formula & space group & method & polycrystalline shear wave velocity [km/s] & θ$_D$ from elastic constants [K] \\
\hline
CuNiGe$_3$O$_8$ & No. 8 & PET-OMat-S (machine-learned potential) & 3.474 & 523.5 \\